formula & system & functional & remark & solution energy (taking up rock-salt MgO and giving off monoclinic ZrO2) [eV per Mg] & change on doping in the vacuum-level step (face near the dopants minus far face) [eV] \\
\hline
substrate-free ZrO2 film with a thickness of 6 cation layers, cut parallel to the (100) plane of the polar Pca21 crystal & polar axis: c, supercell: 1×2 (51 Å²), surfaces: bare, defects per supercell: 1 Mg_Zr + 1 V_O, dopant position: second cation layer & LDA on r2SCAN+rVV10 geometries & not checked against measurements & 0.662 & 0.16 \\